Computed values

Crystal  Space group  System  Method  Remark  Result  experiment
Ca3In3Si2TaO14  #150  -  SCAN+rVV10  -  calculated min. direct gap 3.587 eV  -
PbAg2GeO4  I222  at 12 GPa  HSE  -  calculated band gap 2.01 eV  -
NbWMo  C2/m  -  GGA-PBEsol  -  V/N 16.1 Å3/atom  -
C6H18BGaO  #14  external pressure of 1 GPa  TM  -  calculated min. direct gap 5.657 eV  -
C6Cl4S4  #14  -  r2SCAN+D3(BJ)  doubtful  mh* (harmonic average over directions) 2.868 m0  -
cesium silver copper bromide Cs2AgCuBr6  #139  -  GGA-PBEsol  -  lowest zone-center optical phonon frequency (negative if imaginary) 33.73 cm⁻¹  -
Ti5TaSb2  P-4m2  -  AM05  doubtful: the average over energy may be far from the value at the Fermi level itself, and can even change the other way  DOS near EF (about ±0.2 eV) 1.569 states/eV per atom  -
Ta-Ru-Co-Ga compound TaRuCoGa  #216  (111) in-plane biaxial strain of +2%  r²SCAN  -  magnetic moment 0.25 μB per atom  -
Hf4SnS7Se3  P3m1  +1.6% uniaxial strain along [11-20]  HSE06+D3  -  mean lateral strain ε_lat -0.306 %  -
ordered HfCuGe0.5Si0.5As  #115  -  PET-OMat-S (machine-learned potential)  -  lowest zone-center optical phonon frequency (negative if imaginary) 74.38 cm⁻¹  -
Fe-Pd compound FePd3  #123  -  GGA-PBEsol  -  crystallographic density Dx 11.15 g/cc; mean NN distance 2.700 angstrom; lattice constant a 3.833 angstrom; lattice parameter c 3.803 angstrom; average of the 12 shortest interatomic distances from the Pd site 2.703 angstrom  -
niobium cobalt silicide Nb2CoSi3  #65  -  GGA-PBEsol  -  DOS near EF (about ±0.2 eV) 0.587 states/eV per atom  -
barium bismuth tantalum oxide Ba2BiTaO6  #12  -3% uniaxial deformation along [010]  r²SCAN  -  V/N 15.6 Å3/atom  -
Al2Sc2B3N7  #44  fixed Ga2Al2B3N7 cell  GGA-PBEsol  -  electron effective mass m* 0.47 m0  -
alpha-Ta2C  -  -  GGA-PBEsol  -  bulk modulus B0 272 GPa  -
AlGaBP3  #44  -  GGA-PBEsol  -  electron effective mass m* 0.34 m0  -
MnAl6  Cmcm  -0.75% uniaxial strain along [001]  r2SCAN+rVV10  -  calculated band gap 0.00 eV  unstrained MnAl6 (Cmcm): band gap 0 eV (metallic, no gap)
titanium manganese iridium germanide TiMnIrGe  #216  -  DFT-LDA  without LO-TO splitting  ω_max(Γ) 252 cm⁻¹  -
magnesium gallium telluride MgGa2Te4  #97  external pressure of 4 GPa  r²SCAN  -  reflectivity R(λ = 589 nm) 41.47 %; n(589 nm) 4.327; k (589 nm) 1.093; n(193 nm) 1.396; k (193 nm) 2.516  -
bromoform (CHBr3)  #173  external pressure of 4 GPa  HSE06+D3  doubtful  mh* (harmonic average over directions) 0.914 m0  -
TiNb2Si2  P4/mbm  -0.75% biaxial strain in the (001) plane  GGA-PBEsol  -  V/N 15.1 Å3/atom  -
Sc-Ru-Au compound Sc6Ru3Au2  #71  -  PET-OMat-S (machine-learned potential)  -  lowest zone-center optical phonon frequency (negative if imaginary) 66.97 cm⁻¹  -
Mn-In compound MnIn12  #204  -  GGA-PBEsol  -  magnetic moment 0.25 μB per atom  -
Ta-Mn-Al compound TaMn4Al3  #123  -  WC  -  DOS near EF (about ±0.2 eV) 0.908 states/eV per atom; spin polarization near the Fermi level -65.88 %; maximum site-projected spin moment 2.130 μB  -